- TaNi4IrBi2 in P4/mmm, (001) surface, no spin: DFT-r2SCAN work function 4.3 eV
- ErCo3Si2 in Imma, (101) facet, NM calculation: DFT-r2SCAN work function 4.5 eV